First-principles data

Calculations on H at the Σ9 (221)[1-10] symmetric tilt grain boundary in fcc Rh (one solute atom per 0.87 nm²) with r2SCAN (remark: this method missed its lab check) yield a solute binding energy at the most stable site relative to an interstitial site in bulk Rh, negative if bound of -0.34 eV.